Formula, Symmetry, Theory, Calculated band gap [eV], lab value
zirconium monoboride (ZrB), Pnma, DFT (r2SCAN), 0.00, "ZrB (cubic, Fm-3m): band gap = 0 eV (a metal, no gap)"